DFT results

Compound & Space group & Case & Theory & Remark & Result \\
\hline
TiCo$_{5}$As & P4/mmm & - & DFT (PBEsol) & - & density of states within about 0.2 eV of the Fermi level 1.331 states/eV per atom; spin polarisation near the Fermi level -58.20 %; largest spin moment on one atom 0.997 μB \\
CuZnGa2 & Cmcm & -3% biaxial strain in the (010) plane & DFT (r2SCAN) & - & lattice constant a 3.705 Å; lattice constant b 8.838 Å; lattice constant c 7.211 Å; density 7.549 g/cm³; mean distance to the nearest neighbour 2.478 Å; shortest distance from Cu to its first shell of neighbours 2.469 Å \\
La$_{2}$LuSn$_{2}$ & Immm & on the lattice of La2ScSn2 & DFT (r2SCAN) & - & bulk modulus 65 GPa \\
TaMoNi12Ga2 & I4/mmm & - & MACE-MPA-0 (machine-learned potential) & without LO-TO splitting & top optical phonon 257 cm⁻¹ \\